DFT results

Crystal & Space group & Case & Method & Remark & Formation energy relative to that of interstitial O next to a vacancy of Al [eV] \\
\hline
Cu3Al & Pmmn & O at a vacancy of Cu near Cu on Al's site, with the a axis shorter than b & RPBE & not checked against measurements & -0.61 \\